Calculated properties

r2SCAN run on amorphous In-Zn oxide (In:Zn = 2:1), In atom (bonded to 6 O; 3.99 Å from the defect) at an O vacancy holding one H (charge +1; as H on metal; the missing O was bonded to 3 In; nearest metals In at 2.1 Å, In at 2.2 Å, In at 2.5 Å, Zn at 3.1 Å and Zn at 3.1 Å) (remark: such values missed their lab check, which had only other elements; a learned potential made the glass) finished: C_Q (e²qQ/h) of ¹¹⁵In = -241 MHz, quadrupole asymmetry parameter η = 0.22
RPBE//rev-vdW-DF2 run on the reaction MoNBr2* + H* → MoNBr* + HBr* on Mo/N-terminated β-Mo2N(001) (remark: no saddle, and the path may rise further) finished: Ea along the proposed path (from separately adsorbed reactants) = 2.37 eV